Simulation summary

Calculations on CsI2 [C2/m] with r²SCAN+rVV10 yield a distance to the next valence band of 0.39 eV.

Calculations on HgGdNaF₆ [P3] with r²SCAN shifted to the HSE06 gap yield a refractive index at 589 nm (across c) of 1.64 and a refractive index at 589 nm (along c) of 1.65.

With r²SCAN+U+rVV10, we obtain for CoTl₆Cl₈ [R3̄m] a calculated band gap of 2.5 eV.

With DFT-r2SCAN, we obtain for Ti4WCo5 [P4/mmm] a states at the Fermi level per eV per atom of its element (Ti 3d) of 0.78, a states at the Fermi level per eV per atom of its element (W 5d) of 0.58 and a states at the Fermi level per eV per atom of its element (Co 3d) of 0.19.

With r²SCAN shifted to the HSE06 gap, we obtain for MgAgAs-type hafnium nickel tin a refractive index at long wavelengths of 4.28, an electronic permittivity of 18.3, a refractive index at 589 nm of 4.51, an onset of direct absorption at 1 per μm of 1.50 eV, a calculated onset above band gap of 1.04 eV and an onset of direct absorption at 10 per μm of 1.63 eV.

With DFT-r2SCAN, we obtain for Na3PdRh3O8 [R-3m] a volume of 11 Å³ per atom.

With r²SCAN+rVV10, we obtain for BiGd₃O₄I₄ [Amm2] a formation energy of -2.5 eV per atom.

Calculations on MgK₃H₅ [I4/mcm] with DFT-HSE06 yield a calculated band gap of 4.4 eV.

Calculations on UKRbS₄ [Cmcm] with r²SCAN+rVV10 yield a quadrupole coupling size (K) of 0.562 MHz and a highest NQR line (K) of 0.282 MHz.

Calculations on Pt₃PdCo [C2/m] with DFT-r2SCAN yield a states at the Fermi level per eV per atom of its element (Co 3d) of 0.66, a states at the Fermi level per eV per atom of its element (Pd 4d) of 0.95 and a states at the Fermi level per eV per atom of its element (Pt 5d) of 0.98.

With DFT-r2SCAN, we obtain for LaMoB3 [P21/m] an absorption of a small sphere in water (400 to 700 nm) of 14 μm²/μm³ and an absorption of a small sphere in water (700 to 1350 nm) of 4.9 μm²/μm³.

With DFT-r2SCAN, we obtain for Ti5TaSn2 [I4/mmm] a nearest neighbours (Ti–Ta) of 2.84 Å, a nearest neighbours (Ti–Ti) of 2.84 Å and a nearest neighbours (Ti–Sn) of 2.91 Å.